Simulation summary

Cd2 S1 Se1 (P3m1, trigonal), shear strain of +2.25% between the [11-20] and [1-100] directions by DFT-LDA → conduction-band effective mass 0.07 m₀
Ge1 Sc2 Te4 (Fd-3m, cubic) by r2SCAN meta-GGA → conduction-band effective mass 0.40 m₀
C$_{6}$H$_{16}$O$_{14}$ (P-1, triclinic), biaxially strained by -1.5% in the (001) plane, cell otherwise fixed by HISS → conduction-band effective mass 0.68 m₀
NiCo2HfO6 (R3) by HISS → conduction-band effective mass 1.27 m₀
C$_{10}$H$_{2}$F$_{4}$O$_{2}$Se (P-1, triclinic) by HSEsol → conduction-band effective mass 1.05 m₀
Br6 Ge2 Pb1 (C2/m, monoclinic) by GLLB-SC (remark: doubtful: the cells may differ in a second way, such as a distortion that only some of them made, so their differences needn't come from the stated change) → conduction-band effective mass 1.09 m₀
MgGeP2 (I-42d), +3% biaxial strain in the (001) plane by DFT (PBEsol) → conduction-band effective mass 0.37 m₀
Cl6 Na2 Sn1 (Fm-3m, cubic) by WC → conduction-band effective mass 0.37 m₀
Hf2 Se10 Sn2 Zr1 (P-3m1, trigonal) by vdW-DF-cx → conduction-band effective mass 0.41 m₀
Ag3 P1 S4 (Pmn2$_{1}$, orthorhombic), -3.6% uniaxial deformation along [010] by r2SCAN meta-GGA → conduction-band effective mass 0.24 m₀
Ge1 O3 Ti1 (P4mm, tetragonal), pressurized to 4 GPa by SCAN (remark: doubtful) → conduction-band effective mass 1.14 m₀
Al5NPAs3 (Imm2), on the lattice of Ga5NPAs3 by TASK → conduction-band effective mass 0.32 m₀
Hg3 Mg5 S7 Se1 (P3m1, trigonal), (0001) plane strained biaxially by +2% by DFT (PBEsol) → conduction-band effective mass 0.12 m₀
C$_{12}$H$_{14}$N$_{4}$O$_{2}$ (P2$_{1}$/c, monoclinic) by rVV10 → conduction-band effective mass 2.67 m₀
HgMg4S5 (I-4) by DFT (PBEsol) → conduction-band effective mass 0.26 m₀
K2 Nb1 O6 Ta1 (Cm, monoclinic) by TASK → conduction-band effective mass 0.66 m₀
S1 Sr1 (Pm-3m, cubic), pressurized to 1.5 GPa by r2SCAN meta-GGA → conduction-band effective mass 0.37 m₀
C$_{2}$H$_{6}$Cl$_{5}$SeTa (Cmc2$_{1}$, orthorhombic) by HSE06+D3 (remark: doubtful) → conduction-band effective mass 5.22 m₀
C6H9N3S2 (P21), +2.4% biaxial strain in the (001) plane by HSE06+D3(BJ) → conduction-band effective mass 2.63 m₀
CS2 (P42/mnm), at 0.5 GPa by r2SCAN+rVV10 (remark: doubtful) → conduction-band effective mass 1.03 m₀
Ge5 Pb3 Se2 Te6 (Cm, monoclinic) by DFT (PBEsol) (remark: doubtful: the gap is so narrow that the bands may be inverted) → conduction-band effective mass 0.19 m₀
Mg1 S6 Se1 Zn6 (R3m, rhombohedral), (0001) plane strained biaxially by -2% by DFT (PBEsol) → conduction-band effective mass 0.17 m₀
Ca1 Pb4 Te5 (I4/m, tetragonal) by r2SCAN meta-GGA → conduction-band effective mass 0.22 m₀
Hg3PI3 (Pm), on the lattice of Hg3AsI3 by DFT (PBEsol) → conduction-band effective mass 0.08 m₀
H4 Pd1 Sr2 (I4/mmm, tetragonal) by r2SCAN meta-GGA → conduction-band effective mass 0.43 m₀
RbLa2TlSe4 (P-6m2) by HSE12s → conduction-band effective mass 0.75 m₀
demicheleite-(Br) (BiSBr), (010) plane strained biaxially by +2.4% by r2SCAN+D3(BJ) → conduction-band effective mass 0.43 m₀
Br1 Cl5 Cr1 Cs2 K1 (I4mm, tetragonal) by BEEF-vdW → conduction-band effective mass 1.38 m₀
Ba1 O6 Sr1 Zr2 (Imm2, orthorhombic), -1% uniaxial deformation along [100] by DFT (PBEsol) → conduction-band effective mass 0.64 m₀
Al1 Ba1 In1 Po4 (P4$_{2}$22, tetragonal) by DFT-LDA → conduction-band effective mass 0.23 m₀
C$_{5}$H$_{10}$N$_{2}$Te$_{2}$ (C2/c, monoclinic) by HSE06+D3(BJ) (remark: doubtful) → conduction-band effective mass 1.78 m₀
Ca3 O1 Te2 (P-3m1, trigonal) by HSE06 hybrid DFT → conduction-band effective mass 0.39 m₀